Simulation summary

We ran r²SCAN on monoclinic EuYAl6B8O24 (C2, #5) and found that its mean Bader charge on europium atoms is 2.17 e, its mean Bader charge on yttrium atoms is 2.31 e, its mean Bader charge on aluminum atoms is 2.61 e, its mean Bader charge on boron atoms is 2.43 e and its mean Bader charge on oxygen atoms is -1.65 e.
We ran r²SCAN on monoclinic Pd3BaP2 (C2/m, #12) and found that its density of states at the Fermi energy is 0.42 per eV per atom.
We ran r2SCAN+U+rVV10 on triclinic FeOF3 (P-1, #2) and found that its magnetic moment per atom is 0.0 μ_B/atom.
When Au5Zn (C2/m) is calculated with r²SCAN, the ρλ along the worst axis is 10.7 ×10⁻¹⁶ Ω m².
We ran r²SCAN on orthorhombic Rh2CeO5 (Pnma, #62) and found that its Ce 5d orbital occupancy per atom is 1.3, its barycentre of the filled part of the Ce 5d band referenced to the valence band edge Ev is -4.76 eV, its Ce 4f orbital occupancy per atom is 0.9, its barycentre of the filled part of the Ce 4f band referenced to the valence band edge Ev is -2.04 eV, its Rh 4d orbital occupancy per atom is 7.2 and its barycentre of the filled part of the Rh 4d band referenced to the valence band edge Ev is -2.68 eV.
We ran r²SCAN on Sc4MgPtCu2 (R-3m) and found that its electric field gradient (EFG) Vzz at magnesium nuclei is -0.88 ×10²¹ V/m², its EFG asymmetry parameter η at the Mg site is 0.00, its magnitude of CQ(Mg) is 4.22 MHz, its highest zero-field quadrupole resonance frequency of the Mg nuclei is 1.27 MHz, its electric field gradient (EFG) Vzz at copper nuclei is 1.13 ×10²¹ V/m² and its EFG asymmetry parameter η at the Cu site is 0.00.
We ran r2SCAN+rVV10 on monoclinic PuRbGeSe3 (P21/m, #11) and found that its closest Ge–Se contact distance is 2.44 Å, its closest Pu–Se contact distance is 2.88 Å and its closest Rb–Se contact distance is 3.43 Å.
We ran r2SCAN+rVV10 on triclinic C31H32BrN3O3 (P1, #1) and found that its Pugh ratio (K/G) is 4.03, its longitudinal wave velocity is 3.26 km/s, its vt is 1.41 km/s, its vm is 1.59 km/s, its Debye temperature is 225 K and its κph,min is 0.77 W m⁻¹ K⁻¹.
We ran r2SCAN+rVV10 shifted to the HSE06 gap on CsTlNbBr6 (C2/c) and found that its n(589 nm) at 27° from c is 1.98, its n (E ∥ b, λ = 589 nm) is 1.99 and its refractive index n at 22° from [100] (λ = 589 nm) is 2.08.
When orthorhombic C12H13ClN2O (Pmn21, #31) is calculated with r2SCAN+rVV10 shifted to the HSE06 gap, the refractive index in the long-wavelength limit is 1.72, the clamped-ion dielectric permittivity ε(∞) is 2.97, the n at 589 nm is 1.77, the Δn (long-wavelength limit) is 0.161, the refractive-index anisotropy at 589 nm is 0.185 and the reciprocal dispersive power is 24.
We ran r²SCAN on monoclinic Ca4GdO10B3 (Cm, #8) and found that its T_MFA is 7.8 K, its Curie–Weiss temperature is -7.8 K, its energy width of the spin-wave spectrum is 0.58 meV and its fastest spin-wave speed is 0.31 km/s.
When orthorhombic GaZnMg (Amm2, #38) is calculated with r²SCAN, the Im ε_inter at ħω = 0.5 eV is 126, the Im ε_inter at ħω = 0.75 eV is 58, the Im ε_inter at ħω = 1 eV is 25, the Im ε_inter at ħω = 1.25 eV is 26, the Im ε_inter at ħω = 1.5 eV is 36 and the Im ε_inter at ħω = 2 eV is 25.